Crystal; Symmetry; System; Theory; Density of states within about 0.4 eV of the Fermi energy [states/eV per atom]
NbPtSi; Pnma, no. 62; Ir substituting for Pt, 1 in every 8 substituted; PBEsol; 0.553